Calculated properties

crystal & system & method & remark & result \\
\hline
a-Ga-Zn-O (cation ratio Ga:Zn = 2:1) & Ga atom (bonded to 4 O; 3.84 Å from the defect) (the lower in coupling of 2 such) at an O vacancy with one H 2.5 Å away (charge -1; as H on metal; the missing O was bonded to 2 Ga and 2 Zn; the metals nearest to the vacant site are Zn at 1.6 Å, Ga at 2.1 Å, Ga at 2.2 Å, Zn at 2.4 Å and Ga at 3.6 Å) & r2SCAN meta-GGA & such values missed their lab check; a learned potential made the glass; metals trap two of the electrons; the sign means little, as η is near 1 & ⁷¹Ga NMR quadrupolar coupling parameter C_Q -10.5 MHz; EFG asymmetry parameter η 0.99 \\
adsorbed cyclo[CH2CH2CH2CH2CH2] on θ-phase CuAl2(101) with Al/Cu termination & - & rev-vdW-DF2 & - & ΔE_ZPE upon adsorption 0 eV; adsorbate net charge from Bader charge analysis -0.09 e; ΔΦ_ads at an area of 1.41 nm² per adsorbate -0.13 eV; largest harmonic frequency of the adsorbed species 2995 cm^-1 \\
cubic Dy2O3 & nickel in an interstitial position (Ni(i)) & G₀W₀@r²SCAN + r²SCAN relaxation energies & a lower state may be missing; less sure for a partly filled d or f shell; an unsure finite-size correction; the carriers may be the host's own; a charge may not be stable; the host's gap may be too narrow; not converged with the cell's size; not checked against measurements & E(4+/3+) - E_VBM 0.43 eV \\
α-Al2O3 & calcium–zirconium complex (CaAl–ZrAl), charge +1, spin 1/2, about C1 symmetry, nucleus: Ca with 6 O at 2.06 to 2.40 Å, part of the defect, 4.08 Å from the atom with the most spin & HSE06 hybrid DFT & the isotropic part lacks core polarization & principal ⁴³Ca hyperfine coupling smallest in magnitude -8.83 MHz; principal ⁴³Ca hyperfine coupling of middle magnitude -8.85 MHz; ⁴³Ca hyperfine tensor eigenvalue of largest absolute value -19.5 MHz \\